Calculated properties

Crystal  Space group  Method  Result
Na2SrTh2N4  R-3m  r2SCAN+rVV10  mean atomic volume 16.8 Å^3/atom
RbLa₃Te₄  P6₃/mmc  r2SCAN+rVV10  mean atomic volume 36.9 Å^3/atom
Cu3Te2  P21/m  r2SCAN  density ρ 7.46 g cm⁻³; energy above the convex hull of competing phases 24 meV per atom; cohesive energy per atom 3.30 eV atom⁻¹; D(EF) 0.39 per eV per atom
CuMg₂InTe₄  I4̄  r2SCAN+rVV10  density ρ 4.84 g cm⁻³; energy above the convex hull of competing phases 22 meV per atom; cohesive energy per atom 3.21 eV atom⁻¹
Ti₂Ga₃N  P3̄m1  r2SCAN+rVV10  density ρ 6.27 g cm⁻³; energy above the convex hull of competing phases 96 meV per atom; cohesive energy per atom 4.81 eV atom⁻¹; D(EF) 0.30 per eV per atom
Al₂WO₆  P4₂/mnm  HSEsol  net spin moment 0.00 μ_B/atom
TcFe2Pd5  I4/mmm  r2SCAN  density ρ 10.73 g cm⁻³; energy above the convex hull of competing phases 159 meV per atom; cohesive energy per atom 4.50 eV atom⁻¹; D(EF) 0.70 per eV per atom
Ti₂Cu₂O(0001) surface  P3̄m1  r2SCAN  surface formation energy 1.37 J m⁻²
NaScTi₂Se₂S₄  C2/m  r2SCAN+rVV10  bulk modulus 34 GPa
pyrite-type PdAs₂  -  r2SCAN+rVV10  rigidity modulus 66 GPa; elastic modulus 168 GPa
Mg₃MnO₅  C2/m  HSE06  formation energy per atom -2.44 eV atom⁻¹
YFeAl₂(010) surface  Cmcm  r2SCAN  surface formation energy 1.22 J m⁻²